First-principles data

PBEsol ΔSCF on r2SCAN+rVV10 geometries gives an In atom (in C2H6In; bonded to 2 C, and to 2 O of the surface) of the adsorbed product of the step O-H* + InMe3 → O-InMe2* + CH4 on a-Al2O3 with OH coverage of 7.2 nm⁻² (areal coverage of 0.90 per square nanometer) (remark: its lab check passed, but had no case like this; one small patch, and a learned potential made the glass; the surface is metastable, as it has a lower form; its calibration, in a metal, may not carry over; the product may have lower forms) a core-level In 3d5/2 binding energy (from the vacuum level of the adsorbate-free surface, calibrated to one measured line) of 450.12 eV.
r2SCAN+rVV10 gives B2H6 on chlorine-terminated monoclinic HfO2(-111) with terminal and bridging Cl densities of 2.3 and 6.9 per nm² (molecular adsorption, coverage 0.76 nm⁻²) a net Bader charge on the adsorbate of 0.00 e and a vacuum level shift on adsorption of -0.03 eV.
DD-r2SCAN gives Ti on Hf's site next to interstitial H in HfSiO4 (space group I41/amd) (in its lowest form at each charge) (remark: the pair may not be bound; not checked against measurements) a transition level above valence band (0/-2) of 6.09 eV, a pressure coefficient of the transition level's height above the valence band (0/-2) of 7 meV/GPa and a pressure coefficient of the transition level's depth below the conduction band (0/-2) of 17 meV/GPa.
r2SCAN ΔSCF on r2SCAN+rVV10 geometries gives a C atom (bonded to H and 2 C) of intact adsorbed 2,2,6,6-tetramethyl-3,5-heptanedione (enol) on Cu(111) (clean surface) (areal coverage of 0.67 per square nanometer) (remark: its lab check passed, but had no case like this) a core-level C 1s binding energy (from the Fermi level, calibrated to one measured line) of 284.33 eV.